First-principles data

Compound & Space group & System & Functional & Remark & Defect formation energy [eV] \\
\hline
Ru$_{3}$Sr$_{2}$O$_{8}$ & C2/m & neutral V$_\text{Ru}$ (site 2 of 2), 26-site supercell, all Δμ = 0 relative to the elemental phases & PBEsol & doubtful & 1.08 \\
Hf2Zr3C2N3 & Cm & neutral N interstitial, 30-atom cell, from the pure elements & PBEsol & - & 2.23 \\
Cr$_{2}$Mo & P6$_{3}$/mmc & neutral Cr$_\text{Mo}$, Cr-rich environment, 36 atoms per supercell & PBEsol & - & 0.92 \\
Ba2Mg4Sn3Ge & P-4m2 & neutral Sn interstitial, 30-atom cell, from the pure elements & PBEsol & doubtful & 1.62 \\
Ga$_{9}$Cu$_{2}$Y$_{3}$ & C2/m & neutral V$_\text{Ga}$ (6-fold site), 28-site supercell, all Δμ = 0 relative to the elemental phases & BEEF-vdW & doubtful: it includes the strain energy of another functional's geometry & 0.56 \\
Ca2Ni2GaC & Immm & neutral C vacancy, 24-atom cell, from the pure elements & HSE06 & doubtful: it includes the strain energy of another functional's geometry & 0.54 \\
InCuPdRh & F-43m & neutral Rh$_\text{Cu}$, 32-site supercell, all Δμ = 0 relative to the elemental phases & HSE06 & doubtful: it includes the strain energy of another functional's geometry & 1.22 \\
Ga$_{2}$In$_{5}$P$_{4}$As$_{3}$ & Cm & neutral V$_\text{As}$ (site 3 of 3), 42-site supercell, all Δμ = 0 relative to the elemental phases & r²SCAN+rVV10 & doubtful & 2.49 \\
ordered Hf$_{0.75}$Zr$_{0.25}$N & P-6m2 & neutral V$_\text{Zr}$, 32-site supercell, all Δμ = 0 relative to the elemental phases & PET-MAD-S 1.6 (machine-learned potential) & - & 4.06 \\
CuPdPt$_{2}$Sc$_{4}$ & R-3m & neutral Cu$_\text{Pd}$, 32-site supercell, all Δμ = 0 relative to the elemental phases & PET-OMat-S (machine-learned potential) & - & 1.15 \\
SnMg$_{3}$SrN$_{4}$ & Cm & neutral V$_\text{Mg}$ (site 3 of 3), 27-site supercell, all Δμ = 0 relative to the elemental phases & PBEsol+D3(BJ) & doubtful: it includes the strain energy of another functional's geometry & 6.29 \\
Pd$_{5}$YMgP$_{2}$ & P4/mmm & neutral V$_\text{Pd}$ (14-fold site), 36-site supercell, all Δμ = 0 relative to the elemental phases & TM & doubtful: it includes the strain energy of another functional's geometry & 2.15 \\